Calculations on Ge5TeSe4 [C2/m, monoclinic] with r2SCAN yield a nearest-neighbour bond length d(Ge–Se) of 2.69 angstrom and a nearest-neighbour bond length d(Ge–Te) of 2.91 angstrom.
With r²SCAN+U, we obtain for MgGa2V3O8 [C2/m] a nearest-neighbour bond length d(Ga–O) of 1.86 angstrom, a nearest-neighbour bond length d(V–O) of 2.00 angstrom and a nearest-neighbour bond length d(Mg–O) of 2.05 angstrom.